Calculated properties

[DFT-HSE06] monoclinic hafnia, pair made of a substitutional Ti impurity at the Hf site and a substitutional In impurity at the Hf site, energetically preferred configuration in each charge state (remark: not checked against measurements): lowest principal value of the elastic dipole tensor for q = -1, EF = E_VBM (positive = expansive) = -6.4 eV, intermediate principal value of the force dipole tensor (elastic dipole, positive for dilation of the crystal) in the -1 charge state, EF at the valence band top = -1.6 eV, largest eigenvalue of the defect force-dipole tensor at charge -1, with the Fermi level at the valence band edge (positive when the defect expands the lattice) = 1.3 eV
[DFT-r2SCAN] corundum (aluminum oxide), pair made of a substitutional Si impurity at the Al site and a substitutional Ca impurity at the Al site, energetically preferred configuration in each charge state (remark: not checked against measurements): lowest principal elastic dipole moment at charge 0 (positive sign: defect expands the lattice) = 9.1 eV, intermediate eigenvalue of the elastic dipole tensor in charge state 0 (positive for lattice expansion) = 16.4 eV, maximum eigenvalue of the elastic dipole tensor Pij for q = 0 (positive = expansive) = 16.4 eV